DFT (r2SCAN) run on Ru (P6_3/mmc), ordered substitutional alloy with Ti occupying 1/16 of the Ru sites, cell formula Ru15Ti, SG P-6m2, charge 0, tensile axis [0001], other σij = 0 (remark: run without spin, though a magnetic state lies lower at the highest stress) finished: transverse strain perpendicular to the loading direction and to [2-1-10] at 15% tensile strain = -2.8 %
r2SCAN+rVV10 run on WSe2 (P6_3/mmc), 2H structure, tensile strain applied along [10-10], other strain components free to relax finished: transverse strain along [-12-10] at 30% tensile strain = -4.6 %, transverse strain along [-12-10] at 32.5% tensile strain = -4.8 %
DFT (r2SCAN) run on CeO2 (Fm-3m), fluorite structure, uniaxial tension along [100], all other stress components relaxed (remark: run without spin, though a magnetic state lies lower at the highest stress; past the first instability in r2SCAN) finished: transverse strain perpendicular to the loading direction and to [010] at 37.5% tensile strain = -3.3 %, transverse strain perpendicular to the loading direction and to [010] at 40% tensile strain = -3.1 %, transverse strain perpendicular to the loading direction and to [010] at 42.5% tensile strain = -3.0 %, transverse strain perpendicular to the loading direction and to [010] at 45% tensile strain = -2.8 %, transverse strain perpendicular to the loading direction and to [010] at 47.5% tensile strain = -2.6 %, transverse strain perpendicular to the loading direction and to [010] at 50% tensile strain = -2.4 %
DFT (r2SCAN) run on Mo (Im-3m), ordered alloy with Pt on 1 of 16 Mo sites, neutral Mo15Pt cell of symmetry Pm-3m, in tension along [100], other stresses relaxed finished: transverse strain perpendicular to the loading direction and to [010] at 12.5% tensile strain = -3.9 %, transverse strain perpendicular to the loading direction and to [010] at 15% tensile strain = -4.9 %
DFT (r2SCAN) run on Cu (Fm-3m), ordered substitutional alloy with Li occupying 1/16 of the Cu sites, charge-neutral Cu15Li supercell (Im-3m) under uniaxial tensile stress along [110] finished: transverse strain perpendicular to the loading direction and to [001] at 1% tensile strain = 0.2 %, transverse strain perpendicular to the loading direction and to [001] at 2.5% tensile strain = 0.4 %, transverse strain perpendicular to the loading direction and to [001] at 5% tensile strain = 1.0 %, transverse strain perpendicular to the loading direction and to [001] at 6.2% tensile strain = 1.3 %, transverse strain perpendicular to the loading direction and to [001] at 7.5% tensile strain = 1.7 %, transverse strain perpendicular to the loading direction and to [001] at 8.1% tensile strain = 2.0 %